compound & system & theory & remark & segregation energy from a substitutional site in bulk Ru (negative if bound) (most stable site) [eV] \\
\hline
Ta at the (10-12)[1-210] symmetric tilt grain boundary in hcp Ru & one solute atom per 0.69 nm² & GGA-PBEsol & the same calculation in r2SCAN missed its lab check & -0.56 \\